bare Ru(0001) versus amorphous HfO2 with 6.7 OH per nm², initial uptake of tetrakis(dimethylamido)hafnium after the inhibitor acetylacetone (enol) (100 Pa; a layer with a one-molecule gap in each cell wherever it stays), precursor at 10 Pa
functional: transition-state theory on optB88-vdW//r2SCAN+rVV10 (no better than guessing on published processes)
remark: r2SCAN+rVV10 missed its lab check on sticking probabilities; first steps on ideal surfaces, not a film's selectivity; one patch of a glass that a learned potential made; the limits are for a further step that takes 1 s or no time; this approach missed its lab check on selectivity; uptake on HfO2 is rough; uptake on Ru(0001) may be too high
lower bound on log10 of the ratio of uptake rates, Ru(0001) to HfO2, at 150 °C: 4.7
lower bound on log10 of the ratio of uptake rates, Ru(0001) to HfO2, at 250 °C: 4.5
lower bound on log10 of the ratio of uptake rates, Ru(0001) to HfO2, at 350 °C: 3.7
maximum log10 ratio of uptake rates, Ru(0001) over HfO2, at 150 °C (upper bound): 15.4
maximum log10 ratio of uptake rates, Ru(0001) over HfO2, at 250 °C (upper bound): 13.1
maximum log10 ratio of uptake rates, Ru(0001) over HfO2, at 350 °C (upper bound): 11.0

gaseous AlBr2, name: aluminium dibromide
functional: r2SCAN-D4//ωB97X-D3(BJ)
adiabatic ionization energy: 7.68 eV